Calculations on the (11-20) surface of MgBiO3 (space group R-3) (11.1 Å film) with r2SCAN+D3(BJ)-ATM yield an ionization potential of 6.1 eV.